First-principles data

crystal  symmetry  system  method  minimum P-Ti distance [Å]  minimum P-Si distance [Å]  P–vacancy distance (vacancy on the nearest ideal Si site) [Å]
Si2Ti  Fddd  P at an interstitial site (P_i), most stable site, P takes a site of Si and pushes that atom out, P next to 5 Ti and 9 Si, host Si displaced off the lattice sites  DFT (r2SCAN)  2.50  2.54  0.03